DFT results

We ran GLLB-SC on NbY3O7 (space group Cmmm) (20 GPa) and found that its mh* (harmonic average over directions) is 1.786 m_e.

When Mn8NaO13 (space group R-3) is calculated with r2SCAN, the largest on-site spin moment is 3.870 μ_B.